Computed values

Compound & Symmetry & Method & Remark & Heat of formation [eV atom⁻¹] & measured \\
\hline
Au$_3$Cu & Pmmn & r²SCAN+SOC & doubtful: it includes the strain energy of another functional's geometry & -0.02 & Au3Cu (phase not stated): formation enthalpy = -0.0417 eV/atom (298 K) \\